First-principles data

We ran GGA-PBEsol on a (100)-oriented surface of BiAg2BaAs (P4/nmm, #129) (thickness t = 7.0 Å) and found that its surface energy γ is 0.66 J/m².
We ran r²SCAN on the (10-10) surface of Mg5Cu (P-62m) (13.8 Å film) and found that its surface energy γ is 0.89 J/m².
We ran HISS on a (110)-oriented surface of Mn3Cd2O8 (C2/m, #12) (thickness t = 10.0 Å) (remark: not the ground state) and found that its maximum site-projected spin moment is 2.805 Bohr magnetons.
We ran r²SCAN on the neutral Au vacancy (VAu) (site 3 of 4) in Sn4CuAu3 (P-3m1, #164) (48-atom host supercell, chemical potentials taken from the elemental phases) and found that its energy of formation is 0.77 eV.
We ran LDA on Te on the Sb site (TeSb) in Ga4NP2Sb (Pmm2, #25) (on 1 of 4 sublattice sites) (remark: doubtful: it includes the strain energy of another functional's geometry) and found that its substitution energy E_sub is -0.33 eV.
We ran HISS on the (100) surface of CaMnFeSi2 (I-4m2) (5.8 Å film) and found that its calculated electronic band gap is 0.00 eV.
When a (100)-oriented surface of GaZn2La3 (Cmmm, #65) (thickness t = 10.5 Å) is calculated with r2SCAN+D3(BJ), the surface energy γ is 0.97 J/m².
We ran LDA on a (100)-oriented surface of Zn2Ge3O8 (C2/m, #12) (thickness t = 4.8 Å) and found that its calculated lowest direct bandgap is 2.787 eV.
We ran GGA-PBEsol on the (100) surface of TiNiCu2 (P4/nmm) (9.2 Å film) and found that its workfunction is 4.16 eV.
When a (010)-oriented surface of Bi2BaO6 (Fddd, #70) (thickness t = 8.1 Å) is calculated with HSEsol, the electron affinity (EA) is 4.70 eV.
We ran r²SCAN on a neutral Rb self-interstitial (Rb(i)) in Cu3KRb2As2 (R-3m, #166) (32-atom host supercell, chemical potentials taken from the elemental phases) and found that its energy of formation is 2.18 eV.
When YLaNa2TeS3 (Pm, #6) is calculated with r²SCAN, the effective mass of electrons is 0.55 m_0.
When the (010) surface of ScWN3 (P21/m) (5.2 Å film) is calculated with TM, the electron affinity (EA) is 2.99 eV.
When ordered AgSe0.5S1.5 (Cc, #9) is calculated with HSE, the volumetric mass density is 4.657 g cm⁻³, the average distance from each atom to its closest neighbor is 2.301 Å, the cell parameter a is 6.613 Å, the b is 11.40 Å, the cell length c is 7.967 Å and the β angle of the conventional unit cell is 111.9 degrees.
When a neutral Au-on-In antisite defect (AuIn) in InZnAu4Sr (I-4m2, #119) (supercell of 28 atoms) is calculated with r²SCAN, the mean outward NN displacement Δr around the defect is -0.013 Å and the maximum host-atom displacement is 0.132 Å.
When a neutral Y vacancy (14-fold site) in Y6FeIn2 (P-62m) (27-atom cell, from the pure elements) is calculated with HSE (remark: doubtful: it includes the strain energy of another functional's geometry), the energy of formation is 1.21 eV.
We ran GGA-PBEsol on the (110) surface of PdAl (P213) (13.7 Å film) and found that its workfunction is 4.58 eV.
We ran r2SCAN+rVV10 on MoV3Ta2 (R-3m, #166) (remark: doubtful: the average over energy may be far from the value at the Fermi level itself, and can even change the other way) and found that its electronic DOS in a window of about ±0.4 eV centered on the Fermi energy is 0.666 states/eV per atom.
We ran GGA-PBEsol on Rh on the Ni site (RhNi) in ilmenite-type TiNiO3 (on 1 of 8 sublattice sites) (remark: not the ground state) and found that its calculated max. energy gap near EF is 0.741 eV and its calculated energy separation between the highest filled and lowest empty states is 0.000 eV.
We ran GGA-PBEsol on the neutral Ti vacancy (VTi) in Pd4Ti3 (R-3, #148) (28-atom host supercell, Pd-rich regime) and found that its energy of formation is 0.31 eV.
When Pb on the Sn site (PbSn) (site 1 of 2) in Sn3In5 (P4/mmm, #123) (x_Pb = 16.7%) is calculated with r²SCAN, the electronic DOS in a window of about ±0.4 eV centered on the Fermi energy is 0.471 states/eV per atom.
When a (110)-oriented surface of CuPt2Mo (P4/mmm, #123) (thickness t = 5.8 Å) is calculated with r²SCAN, the average distance from each atom to its closest neighbor is 2.666 Å, the film thickness measured between the outermost atomic centers is 3.934 Å and the minimum atomic pair distance r_min is 2.631 Å.
When a (010)-oriented film of Bi7La3 (around 13 Å in thickness) is calculated with GGA-PBEsol, the electronic DOS in a window of about ±0.2 eV centered on the Fermi energy is 0.527 states/eV per atom.
We ran r²SCAN on a (100)-oriented film of SnZn2Sc2 (slab thickness of about 10 Å, indexed in the ordered cell, Sc atoms nearest the surface replaced with Hf) and found that its workfunction is 3.99 eV.
We ran optB88-vdW on a two-dimensional structure of Mo3Nb2S7Se3 (Cm, #8) (number of layers: 2) and found that its electronic DOS in a window of about ±0.2 eV centered on the Fermi energy is 0.287 states/eV per atom.
When NiAu4Cu2 (I4/mmm) is calculated with GGA-PBEsol, the ΔEf is 0.04 eV/atom.
We ran HSE on a (110)-oriented surface of RhRu4Sc5 (P4/mmm, #123) (thickness t = 4.5 Å) and found that its electronic DOS in a window of about ±0.2 eV centered on the Fermi energy is 0.511 states/eV per atom.
When La2BaO2 (I4/mmm, #139) is calculated with MACE-MPA-0 (machine-learned potential), the isotropic shear modulus μ (Hill approximation) is 16.76 GPa, the VRH-averaged elastic modulus E is 43.10 GPa, the elastic stiffness constant C11 is 77.84 GPa, the elastic stiffness constant C12 is 18.25 GPa, the elastic stiffness constant C13 is 19.07 GPa and the elastic stiffness constant C33 is 43.54 GPa.
When Pt substituting for Pd in L12 TiPd3 (Pm-3m) (8.33% Pt) is calculated with optB88-vdW, the electronic DOS in a window of about ±0.4 eV centered on the Fermi energy is 0.908 states/eV per atom.
We ran HSE on a (10-11)-oriented surface of Cu3Si2 (R-3m, #166) (thickness t = 9.3 Å) and found that its calculated electronic band gap is 0.00 eV.
When Al on the Pt site (AlPt) in PtTiTe4 (P-3m1, #164) (on 1 of 4 sublattice sites) is calculated with r²SCAN (remark: doubtful: it includes the strain energy of another functional's geometry), the substitution energy E_sub is 0.25 eV.
When GaIn2Pt5 (Pbam, #55) is calculated with LDA (VWN), the electronic DOS in a window of about ±0.4 eV centered on the Fermi energy is 0.322 states/eV per atom.